crystal & symmetry & system & functional & remark & ΔE$_{f}$ [eV per atom] \\
\hline
ScLaSe$_{3}$ & P2$_{1}$/m, No. 11 & - & HSE & - & -2.05 \\
CaRuPb$_{2}$O$_{6}$ & R-3, No. 148 & R-3 atomic arrangement with 50% mixed pairs & r²SCAN & - & -1.54 \\
Pb2Bi2S5 & P-3m1 & P-3m1 order with 0% unlike pairs & r²SCAN+rVV10 & doubtful: it includes the strain energy of another functional's geometry & -0.41 \\
Sc$_{5}$RhPd$_{4}$ & P4/mmm, No. 123 & - & HSE & doubtful: it includes the strain energy of another functional's geometry & -1.08 \\